DFT-PBE gives monoclinic hafnium zirconium nitride Hf5Zr2N7 (space group C2/m) (at 6 GPa) a density of states N(E) averaged over approximately E_F ± 0.4 eV of 0.300 states/eV per atom. BLYP predicts that trigonal NbMo3S7Se (space group P3m1) (-0.5% biaxial strain in the (0001) plane) (remark: doubtful) has a density of states N(E) averaged over approximately E_F ± 0.4 eV of 0.193 states/eV per atom. PW91 predicts that orthorhombic intermetallic Pt2NiAg2Cu7 (space group Pmm2) has a density of states N(E) averaged over approximately E_F ± 0.4 eV of 0.454 states/eV per atom. DFT-PBEsol predicts that Ru2Co2NiSi10 (space group Cm) (+3% biaxial strain in the (001) plane) has a density of states N(E) averaged over approximately E_F ± 0.4 eV of 0.377 states/eV per atom, an E_strained − E_unstrained of 11.32 meV per atom and an avg. in-plane stress (+ = tension) of 4.701 GPa. DFT (LDA) gives orthorhombic intermetallic CoNi2RhAl4 (space group Pmmm) a density of states N(E) averaged over approximately E_F ± 0.4 eV of 0.494 states/eV per atom. DFT-PBEsol gives monoclinic Ge5SnSiC5 (space group Pm) a density of states N(E) averaged over approximately E_F ± 0.4 eV of 0.138 states/eV per atom. DFT-PBEsol predicts that Chevrel phase Mo6InS8 (-2.25% biaxial strain in the (0001) plane) (remark: doubtful) has a density of states N(E) averaged over approximately E_F ± 0.4 eV of 0.530 states/eV per atom. DFT-PBEsol predicts that hexagonal magnesium manganese gallium arsenide MgMn6Ga3As3 (space group P-6m2) (+2.4% biaxial strain in the (0001) plane) has a density of states N(E) averaged over approximately E_F ± 0.4 eV of 0.597 states/eV per atom, a spin polarization around the Fermi energy of -19.94 % and a largest on-site spin moment of 2.268 Bohr magnetons. SCAN predicts that trigonal manganese platinum selenide MnPtSe2 (space group P-3m1) (on the lattice of MnPtTe2) has a density of states N(E) averaged over approximately E_F ± 0.4 eV of 0.701 states/eV per atom and a largest on-site spin moment of 4.398 Bohr magnetons. PBE+D3(BJ) gives tetragonal intermetallic Cu15Al4 (space group P4/mmm) (+4.5% biaxial strain in the (001) plane) a density of states N(E) averaged over approximately E_F ± 0.4 eV of 0.302 states/eV per atom. DFT-PBE predicts that orthorhombic intermetallic MnFePtPd (space group Pmmm) has a density of states N(E) averaged over approximately E_F ± 0.4 eV of 0.796 states/eV per atom and a largest on-site spin moment of 3.349 Bohr magnetons. DFT-PBE predicts that monoclinic titanium niobium nitride Ti5NbN6 (space group C2/m) has a density of states N(E) averaged over approximately E_F ± 0.4 eV of 0.415 states/eV per atom.